DFT results

r²SCAN gives RbKSn2O3 in R-3m (temperature: 300, carriers: holes, doping: 19) a hole drift mobility along the second-best axis at T = 300 K from AMSET of 40 cm²/Vs, a fraction of hole scattering due to polar phonons in the pure crystal at 300 K of 100 %, a hole drift mobility μ computed using AMSET at a carrier density of 10¹⁹ cm⁻³ and 300 K of 103 cm²/Vs, a p-type conductivity at p = 10¹⁹ cm⁻³ and 300 K (AMSET) of 166 S/cm, a peak p-type ZT at 300 K with an assumed lattice thermal conductivity of 0.08 and a deformation potential E_def of the valence band of 0.4 eV.
r²SCAN predicts that tetragonal PbTiO3 (temperature: 300, carriers: holes, doping: 19) has a hole drift mobility along the second-best axis at T = 300 K from AMSET of 54 cm²/Vs, a fraction of hole scattering due to polar phonons in the pure crystal at 300 K of 71 %, an intrinsic hole–polar-phonon scattering rate at 300 K of 43.4 per ps, a hole drift mobility μ computed using AMSET at a carrier density of 10¹⁹ cm⁻³ and 300 K of 74 cm²/Vs, a p-type conductivity at p = 10¹⁹ cm⁻³ and 300 K (AMSET) of 119 S/cm and a peak p-type ZT at 300 K with an assumed lattice thermal conductivity of 0.28.
r²SCAN predicts that MgIBr in P3m1 (temperature: 300, carriers: holes, doping: 19) has a hole drift mobility along the second-best axis at T = 300 K from AMSET of 25 cm²/Vs, a fraction of hole scattering due to polar phonons in the pure crystal at 300 K of 87 %, a hole drift mobility μ computed using AMSET at a carrier density of 10¹⁹ cm⁻³ and 300 K of 19 cm²/Vs, a p-type conductivity at p = 10¹⁹ cm⁻³ and 300 K (AMSET) of 31 S/cm, a deformation potential E_def of the valence band of 2.5 eV and an optical dielectric constant (AMSET input) of 3.6.
r²SCAN predicts that LaSeF in P6_3/mmc (temperature: 300, carriers: holes, doping: 19) has a hole drift mobility along the second-best axis at T = 300 K from AMSET of 11 cm²/Vs, a fraction of hole scattering due to polar phonons in the pure crystal at 300 K of 98 %, an intrinsic hole–polar-phonon scattering rate at 300 K of 162.9 per ps, a hole drift mobility μ computed using AMSET at a carrier density of 10¹⁹ cm⁻³ and 300 K of 24 cm²/Vs, a p-type conductivity at p = 10¹⁹ cm⁻³ and 300 K (AMSET) of 38 S/cm and a peak p-type ZT at 300 K with an assumed lattice thermal conductivity of 0.26.